DFT results

With GGA-PBE, we obtain for Ti2NbN3 (I4/mmm) (+2.4% biaxial strain in the (001) plane, other dimensions held) a density of states within about 0.2 eV of the Fermi energy of 0.462 states/eV per atom.
Calculations on Ba4BiSb (Cmcm) with GGA-PBEsol yield a formation enthalpy of -0.83 eV atom⁻¹.
Calculations on Al4P2AsSb (Pmm2) (at 6 GPa) with GGA-PBEsol (remark: doubtful: the gap is so narrow that the bands may be inverted) yield an electron band mass of 0.25 m0.
Calculations on Ca2FeNbO6 (P4/mmm) with GGA-PBE yield a density of states within about 0.2 eV of the Fermi energy of 0.277 states/eV per atom, a spin polarization near E_F of -37.31 % and a largest single-site spin moment (m_max) of 3.281 Bohr magnetons.
With PET-OMat-S (machine-learned potential), we obtain for FePtPdNi (Pmmm) (+1% uniaxial strain along [001]) an atomic volume of 13.6 Å³/atom.
Calculations on SrPbHfTiO6 (I-4) with GGA-PBEsol (remark: doubtful) yield an electron band mass of 0.82 m0.
Calculations on In2GaP2As (Imm2) (-0.75% biaxial strain in the (001) plane) with WC yield a strain energy of 0.964 meV/atom and a direction-averaged in-plane stress σ_ip (positive for tension) of -0.736 GPa.
With GGA-PBE, we obtain for NbFeSi (Pnma) an atomic volume of 13.6 Å³/atom.